Simulation summary

Task: estimate the PBEsol result for LaFe2Ge2 (I4/mmm) (remark: without LO-TO splitting).
Answer: highest phonon wavenumber at q = 0 (without LO–TO splitting) 318 cm-1